PBEsol run on Al1 Ga5 Ni2 Ru4 (I4mm) finished: volume per atom = 12.9 Å³/atom
optB88-vdW run on Ge3 Si1 Sn2 (P3m1) finished: mean density of states in a window of roughly ±0.2 eV centred on EF = 0.063 states/eV per atom
PET-MAD-S 1.6 (machine-learned potential) run on Al1 B1 Ga1 Sb3 (C222_1) finished: bulk modulus K = 64 GPa
PBEsol run on MgGaAlSeSTe2 (P1), +0.5% biaxial strain in the (010) plane finished: volume per atom = 27.6 Å³/atom
LDA run on Pb2CaAsBr2Cl (P4/mmm) (remark: without LO-TO splitting) finished: top zone-centre optical mode = 174 cm⁻¹
PET-OMAD-S+D3(BJ) (machine-learned potential) run on Ag2 Ge1 S4 Zn1 (Pc) (remark: without LO-TO splitting) finished: top zone-centre optical mode = 391 cm⁻¹
r2SCAN run on ordered Ge2.5Sn1.5C3 (Cm) (remark: without LO-TO splitting) finished: top zone-centre optical mode = 1323 cm⁻¹
HSE06 run on Co1 In4 (I4/mmm) finished: theoretical band-gap energy = 0.00 eV
r2SCAN run on AgAuAl2 (P4mm) finished: ρ = 9.007 g/cc, average nearest-neighbor distance = 2.641 angstrom, average distance between Au and its 6 nearest neighbours = 2.696 angstrom, average distance between Ag and its 6 nearest neighbours = 2.708 angstrom
r2SCAN+SOC run on HfZr2Co3Zn3In3 (Imm2), +1.5% biaxial strain in the (001) plane finished: energy difference ΔE with respect to the unstrained lattice = 2.474 meV per atom, half-trace of the in-plane stress tensor (compression negative) = 1.687 GPa
r2SCAN+D3(BJ)-ATM run on C4 Si3 Ti1 (Pmm2) finished: formation energy = -0.27 eV atom⁻¹
r2SCAN run on Au1 Cu4 Sn1 (F-43m) finished: frequency of the lowest Γ-point optical mode (negative values denote imaginary frequencies) = 54.12 cm⁻¹
PET-OMat-S (machine-learned potential) run on Cd2 Ge1 P4 Si1 (I-4), at p = 3 GPa (remark: without LO-TO splitting) finished: top zone-centre optical mode = 469 cm⁻¹
PBEsol run on Ba3In2O6 (I4/mmm), +1% uniaxial strain along [110] finished: total (electronic + ionic) dielectric constant = 30.5
LDA run on Ag3 Co2 Ti3 (P-62m) finished: mean density of states in a window of roughly ±0.2 eV centred on EF = 0.677 states/eV per atom
BEEF-vdW run on Cd4 Se1 Te5 Zn2 (P3m1), (0001)-plane biaxial strain: +3% finished: energy difference ΔE with respect to the unstrained lattice = 11.04 meV per atom, half-trace of the in-plane stress tensor (compression negative) = 1.804 GPa
r2SCAN+D3(BJ)-ATM run on CsIS2O (Cm) finished: total (electronic + ionic) dielectric constant = 7.8
r2SCAN run on Ge3 S2 Te1 (P-3m1) finished: volume per atom = 21.8 Å³/atom
evGW0@r2SCAN run on MgZn5CdSe7 (Cm) finished: theoretical band-gap energy = 2.54 eV
PBEsol run on Ag1 Cu1 Ga1 Sc1 (F-43m) finished: bulk modulus K = 112 GPa
HSE06 run on Ag2 In1 Sc1 Ti2 (I4mm) finished: mean density of states in a window of roughly ±0.4 eV centred on EF = 0.551 states/eV per atom, spin polarisation in the vicinity of the Fermi level = 2.91 %, largest on-site spin moment = 1.472 μB
r2SCAN+D3(BJ) run on Al2S3 (C2/m), -1% biaxial strain in the (001) plane finished: volume per atom = 22.0 Å³/atom
HSE06 run on GaAlBP3 (C2221), on the lattice of GaAlBAs3 finished: theoretical band-gap energy = 2.08 eV
TASK run on Ag1 S1 Sb1 (Pmn2_1), using the CuSbS cell parameters finished: theoretical band-gap energy = 0.00 eV
SevenNet-l3i5 (machine-learned potential) run on C3 Ge1 Si5 Sn1 (Cm) finished: volume per atom = 14.4 Å³/atom
r2SCAN run on As2 Ga2 In3 P3 (R3m) finished: formation energy = -0.38 eV atom⁻¹
mBJ run on Al1 Cs2 F6 Na1 (Fm-3m) finished: theoretical minimum vertical band gap = 10.35 eV
HSE06 run on Ag4TeS7 (P1), +3.6% biaxial strain in the (001) plane, other dimensions held finished: theoretical minimum vertical band gap = 2.469 eV
HSE06 run on Cs1 Li1 Mn1 Te2 (I-4m2) (remark: not the ground state) finished: largest on-site spin moment = 4.650 μB
PET-OMat-S (machine-learned potential) run on Cu1 Ga1 La1 (Imm2) finished: θD^el = 230.6 K
PBEsol run on Ba3Al2MoO9 (P-3m1) finished: volume per atom = 12.1 Å³/atom
DD-RSH-CAM+SOC run on Pt3 S8 Sn1 (C2/m) finished: theoretical minimum vertical band gap = 1.844 eV